Ba2SrSeO6 (Fm-3m, no. 225), (110) surface, d_slab = 5.9 Å | HSE06 | avg. NN distance r_NN: 2.020 angstrom | extent of the slab's atomic coordinates along the surface normal: 4.783 angstrom | minimum nearest-neighbour distance: 1.718 angstrom
Sc2H2ClBr3 (P3m1, no. 156) | DD-r2SCANH | theoretical largest spacing between adjacent energy levels near the Fermi level: 4.449 eV | theoretical HOMO-LUMO gap: 4.449 eV